Calculated properties

1. non-crystalline In–Ga–Zn oxide with [In]:[Ga]:[Zn] = 2:3:1, Ga atom (with a share of the trapped electrons; neighbours O at 1.88, 1.90 and 2.01 Å; nearest metal Ga at 2.64 Å; 1.57 Å from the defect) at an O vacancy (charge 0; the missing O was bonded to 1 In and 2 Ga; nearest metals Ga at 1.6 Å, Ga at 1.6 Å, In at 2.3 Å, Ga at 3.5 Å and Ga at 3.8 Å): r2SCAN ΔSCF (remark: not checked against measurements; a learned potential made the glass) ΔEB(Ga 2p) with respect to the pristine-film Ga average 0.10 eV
2. amorphous oxide of Ga and Zn in the atomic ratio 5:1, Ga atom (with a share of the trapped electrons; neighbours O at 1.88, 1.91 and 1.94 Å; nearest metal Ga at 2.76 Å; 1.49 Å from the defect) at an O vacancy with one H 2.4 Å away (charge -1; as H on metal; the missing O was bonded to 3 Ga; the metals nearest to the vacant site are Ga at 1.5 Å, Ga at 1.7 Å, Ga at 2.1 Å, Ga at 3.1 Å and Zn at 3.4 Å): r2SCAN ΔSCF (remark: not checked against measurements; a learned potential made the glass; metals trap two of the electrons; without the cell's charged background, about 0.2 eV higher per unit of positive charge) ΔEB(Ga 2p) with respect to the pristine-film Ga average -0.96 eV
3. slab of Al0.25Ga0.75N with Si3N4-covered polar faces, Ga atom (bonded to 3 N at 1.87 to 2.10 Å and 1 Si at 2.47 Å; 1.8 Å from the defect's centre; 1.1 Å into the Al0.25Ga0.75N from the interface at the N face (000-1) of Al0.25Ga0.75N) at an N vacancy (charge -1; 0.8 Å into the Al0.25Ga0.75N from the interface at the N face (000-1) of Al0.25Ga0.75N) in a stack: PBEsol ΔSCF on HSE06 geometries (remark: atoms' shifts narrowly missed their lab check; one small model of the interface) defect-induced shift in the Ga 2p binding energy of the same atom -0.81 eV, Ga 2p ΔBE, initial-state part (with defect minus without, same atom) -0.42 eV, Ga 2p chemical shift due to final-state effects, relative to the same atom in the defect-free system -0.39 eV